* the reaction Pt(MeCp)(CH3)3(g) + 9 NH3(g) → Pt(s) + 9 HCN(g) + 17 H2(g): ωB97M-V with measured sublimation enthalpies (remark: this method missed its lab check) reaction enthalpy at 298 K 15.55 eV
* reaction W(C6H6)2(g) + 12/17 (CH3)3CNH2(g) → W(s) + 42/17 chd(g) + 6/17 N2(g), chd: 1,3-cyclohexadiene: ωB97M(2) with measured sublimation enthalpies (remark: the same calculation in ωB97M-V missed its lab check) reaction enthalpy at 298 K 0.33 eV
* reaction 1/3 [CuCl]3(g) + 1/2 H2O(g) → Cu(s) + 1/4 O2(g) + HCl(g): CCSD(T) with measured sublimation enthalpies reaction enthalpy at 298 K 1.36 eV